Computed values

## amorphous In-Zn-O with In:Zn = 5:1, In atom (bonded to 5 O; 2.83 Å from the defect) at interstitial H (charge +1; as a hydroxyl; nearest metals Zn at 2.4 Å, In at 2.6 Å, Zn at 2.7 Å, In at 2.7 Å and In at 2.8 Å)
LAK on r²SCAN geometries results
remark: such values missed their lab check, which had only other elements; a learned potential made the glass
quadrupole coupling constant C_Q of ¹¹⁵In: 295 MHz

## amorphous In-Ga-O with In:Ga = 2:1, In atom (bonded to 7 O; to 6 O without the defect; 3.65 Å from the defect) at interstitial H (charge -1; as a hydroxyl; nearest metals In at 2.6 Å, In at 2.6 Å, In at 2.8 Å, In at 2.9 Å and In at 3.3 Å)
LAK on r²SCAN geometries results
remark: such values missed their lab check, which had only other elements; a learned potential made the glass; metals trap two of the electrons, and in HSE06 such forms are almost never as stable as charge +1
quadrupole coupling constant C_Q of ¹¹⁵In: -222 MHz

## a-In–Ga–Zn–O with cation ratio In:Ga:Zn = 3:1:1, In atom (neighbours O at 2.04, 2.16, 2.39 and 2.51 Å; H at 1.73 Å; nearest metal In at 3.19 Å; 1.73 Å from the defect) at an O vacancy holding one H (charge -1; as H on metal; the missing O was bonded to 2 In and 1 Ga; nearest metals In at 2.0 Å, Ga at 2.2 Å, In at 2.3 Å, In at 3.4 Å and Ga at 3.6 Å)
LAK on r²SCAN geometries results
remark: such values missed their lab check, which had only other elements; a learned potential made the glass; metals trap two of the electrons, and in HSE06 such forms are almost never as stable as charge +1
quadrupole coupling constant C_Q of ¹¹⁵In: 433 MHz
asymmetry parameter η of the electric field gradient tensor: 0.88

## amorphous In-Zn-O with In:Zn = 2:1, In atom (neighbours O at 2.11, 2.12, 2.21 and 2.22 Å; H at 1.79 Å; nearest metal In at 3.24 Å; 1.79 Å from the defect) at an O vacancy holding two H (charge +2; as one H on metal and a hydroxyl; the missing O was bonded to 4 In; nearest metals In at 1.9 Å, In at 2.4 Å, In at 2.5 Å, In at 2.9 Å and Zn at 3.5 Å)
HSE06 on r²SCAN geometries results
remark: such values missed their lab check, which had only other elements; a learned potential made the glass
quadrupole coupling constant C_Q of ¹¹⁵In: 223 MHz
asymmetry parameter η of the electric field gradient tensor: 0.83

## a-In–Ga–Zn–O with cation ratio In:Ga:Zn = 3:2:1, In atom (bonded to 5 O; to 6 O without the defect; 2.73 Å from the defect) at an O vacancy holding one H (charge +1; as H on metal; the missing O was bonded to 2 In, 1 Ga and 1 Zn; nearest metals Ga at 1.9 Å, Zn at 2.1 Å, In at 2.3 Å, In at 2.7 Å and In at 3.2 Å)
HSE06 on r²SCAN geometries results
remark: such values missed their lab check, which had only other elements; a learned potential made the glass
quadrupole coupling constant C_Q of ¹¹⁵In: 202 MHz

## amorphous In-Ga oxide (In:Ga = 1:1), In atom (bonded to 5 O; 3.58 Å from the defect) at an O vacancy holding two H (charge +2; as one H on metal and a hydroxyl; the missing O was bonded to 3 Ga; nearest metals Ga at 1.9 Å, Ga at 2.0 Å, Ga at 2.4 Å, In at 3.3 Å and Ga at 3.3 Å)
r2SCAN results
remark: such values missed their lab check, which had only other elements; a learned potential made the glass; the sign means little, as η is near 1
quadrupole coupling constant C_Q of ¹¹⁵In: -364 MHz
asymmetry parameter η of the electric field gradient tensor: 0.96

## amorphous In-Zn oxide (In:Zn = 1:3), In atom (bonded to 5 O; to 6 O without the defect; 2.75 Å from the defect) at two interstitial H from a split H2 (charge 0; as one H on metal and a hydroxyl; the metals nearest to either H are Zn at 1.6 Å, Zn at 1.7 Å, Zn at 2.5 Å, Zn at 2.5 Å and In at 2.7 Å)
LAK on r²SCAN geometries results
remark: such values missed their lab check, which had only other elements; a learned potential made the glass; includes a lasting rearrangement of the glass
quadrupole coupling constant C_Q of ¹¹⁵In: 229 MHz

## amorphous In-Ga-O with In:Ga = 3:1, In atom (bonded to 5 O; to 6 O without the defect; 2.33 Å from the defect) at an O vacancy (charge 0; the missing O was bonded to 3 In and 1 Ga; nearest metals Ga at 1.6 Å, In at 2.0 Å, In at 2.3 Å, In at 2.7 Å and Ga at 3.4 Å)
r2SCAN results
remark: such values missed their lab check, which had only other elements; a learned potential made the glass; it may ionize in a larger cell
quadrupole coupling constant C_Q of ¹¹⁵In: 172 MHz
asymmetry parameter η of the electric field gradient tensor: 0.06